Simulation summary

With r2SCAN meta-GGA, we obtain for PdAgNaH4 (No. 119) (remark: doubtful: the cell and its end members may not have kept one structure) an energy of mixing from Na2PdH4 and Ag2PdH4 in the I4/mmm structure of 15.78 meV/atom.